W on Al's site in wurtzite AlN [P63mc] (charge +1, spin 1, about C3v symmetry, nucleus: Al with 4 N at 1.89 to 1.91 Å, 3.26 Å from the atom with the most spin, mean of 3 alike) was studied in PBEsol on HSE06 geometries, where its net spin on the atom (in its Voronoi cell) equals 0.016 electrons.